First-principles data

crystal	system	functional	remark	IR intensity per cell with the field normal to the surface [km/mol]
hydroxylated (101) face of α-cristobalite SiO2 with 4.9 OH nm⁻² present as single silanols	band of the O-H stretch of hydrogen-bonded OH bonded to Si (one mode per cell) at the reacting site after the step O-Hf(C5H5)(OH)2* + H2O → O-Hf(OH)3* + CpH (earlier: HfCp(NMe2)3 binds at O-H and loses NMe2 as HNMe2, then H2O replaces the grafted group's NMe2 with OH, releasing HNMe2 (twice)), 1.6 nm² cell	r2SCAN+rVV10	not checked against measurements; the product may have lower forms	440
otherwise pristine 2×1-reconstructed silicon (001) surface	band of the antisymmetric Si-H stretch of SiH2 bonded to two Si (one mode per cell) at the reacting site before the step SiH2* → Si* + H2(g) (bridging the two atoms of one dimer (Si and Si)), 2.4 nm² cell	r2SCAN+rVV10	not checked against measurements	0.0
β-Si3N4(10-10) covered with NH2 (4.5 nm⁻²) and NH (4.5 nm⁻²)	band of the Si-N stretch of NH2 bonded to Si (mixed with the antisymmetric Si-N stretch of NH bonded to two Si; 4 modes per cell) at the reacting site before the step N-H* + Hf(NMe2)4 → N-Hf(NMe2)3* + HNMe2, 1.3 nm² cell	PBEsol	not checked against measurements	130